Simulation summary

| Crystal | System | Theory | Remark | Result |
|---|---|---|---|---|
| cubic diamond (C) | defect pair of Ge on a lattice site and Mg on a lattice site, charge -1, spin 1/2, about Cs symmetry, nucleus: Ge with 4 C at 1.86 to 2.01 Å and 1 Mg at 2.25 Å, part of the defect, 2.01 Å from the atom with the most spin | hybrid DFT (HSE06) | the isotropic part lacks core polarization | principal ⁷³Ge hyperfine value (smallest in size) -8.72 MHz; principal ⁷³Ge hyperfine value (middle in size) -8.99 MHz; principal ⁷³Ge hyperfine value (largest in size) -12.7 MHz |
| gaseous TeCl(NEt2) | name: chloro(diethylamido)tellurium | binary-encounter-Bethe (BEB) theory on G0W0 levels//ωB97X-D3(BJ) | not checked against measurements | electron-impact ionization rate coefficient (Maxwellian electrons, kT = 2 eV) 1e-15 m³/s; electron-impact ionization rate coefficient (Maxwellian electrons, kT = 3 eV) 6.7e-15 m³/s; electron-impact ionization rate coefficient (Maxwellian electrons, kT = 5 eV) 3.8e-14 m³/s; electron-impact ionization rate coefficient (Maxwellian electrons, kT = 10 eV) 1.8e-13 m³/s |
| amorphous Ga-Zn oxide (Ga:Zn = 5:1) | Zn atom (bonded to 4 O; to 5 O without the defect; 3.46 Å from the defect) at an O vacancy (charge 0; the missing O was bonded to 3 Ga; nearest metals Ga at 1.5 Å, Ga at 1.7 Å, Ga at 2.9 Å, Ga at 3.0 Å and Zn at 3.5 Å) | HSE06 on r²SCAN geometries | such values missed their lab check; a learned potential made the glass | quadrupole coupling C_Q of ⁶⁷Zn 40.1 MHz |
| α-cristobalite SiO2(101) with 4.9 single silanols per nm² | band of the Si-O stretch of O bonded to Hf and Si (mixed with the Hf-O stretch of O bonded to Hf and Si; one mode per cell) at the reacting site after the step O-Hf(NEtMe)(OH)2* + H2O → O-Hf(OH)3* + HNEtMe (earlier: Hf(NEtMe)4 binds at O-H and loses NEtMe as HNEtMe, then H2O replaces the grafted group's NEtMe with OH, releasing HNEtMe (twice)), 1.6 nm² cell | rev-vdW-DF2 | such values missed their lab check in r2SCAN+rVV10; the product may have lower forms | harmonic wavenumber 1016 cm-1 |